Crystal; Space group; Case; Method; Theoretical smallest valence-to-conduction band gap at the same k-point [eV]
ZnSc2S2Se2; Cmm2; on the lattice of ZnAl2S2Se2; HSEsol; 2.706